Q: What does learned potential, on a structure that it relaxed and DFT didn't give for orthorhombic MnCoP (210) [Pnma] (slab: large)?
A: The E_ads(F) from an ML potential on its own relaxed geometry without DFT relaxation is -0.416 eV.

Q: What does learned potential, on a structure that it relaxed and DFT didn't give for tetragonal Ti5Cu3 (110) [P4/mmm] (slab: large)?
A: The E_ads(F) from an ML potential on its own relaxed geometry without DFT relaxation is -2.48 eV.